Computed values

At the HISS level, intact Zn–O bond near the amorphous Al2O3/amorphous InGa3Zn2O8 interface (1.6 Å into the amorphous InGa3Zn2O8 from interface 1, total charge 0, reaction: Zn-O + H2O → Zn-OH + H-O) (remark: one path at one site in one model; the bonds that change differ from those named; not checked against measurements) shows a forward activation energy of 0.96 eV, a reverse barrier of 0.58 eV and an energy change of the reaction (products minus reactants) of 0.38 eV.
At the LC-ωPBE level, a Si dangling bond (backed by three Si, a centre of the Pb family) near the interface of SiO2 layer on Si(110) (0.8 Å into the Si from interface 2, total charge 0, reaction: Si• + H2 → Si-H + H) (remark: one path at one site in one model; the released atom ends up bonded, not free; the same calculation in HSE06 missed its lab check) shows a forward activation energy of 1.27 eV, a reverse barrier of 0.51 eV and an energy change of the reaction (products minus reactants) of 0.76 eV.